[PBEsol] intermetallic Ba2AuCu (No. 160), +1.2% uniaxial strain along [1-100]: calculated bandgap energy = 0.0 eV
[PBEsol] intermetallic Rh4CuAl5 (No. 123): ΔEf = -0.9 eV per atom